Simulation summary

compound	case	functional	remark	Zr 3d5/2 XPS peak position on a binding-energy scale zeroed at the adsorbate-free surface's vacuum level and calibrated with one measured line [eV]
pristine (-111) facet of m-ZrO2	surface Zr atom (bonded to 6 O, and to O of the adsorbate; 1.3 Å below the adsorbate-free surface's top heavy atom) beside intact adsorbed iPrOH, coverage 0.75 per nm²	HSE06 ΔSCF on r2SCAN+rVV10 geometries	its lab check passed, but had no case like this; its calibration, in a metal, may not carry over; less sure for a transition metal in a compound	186.82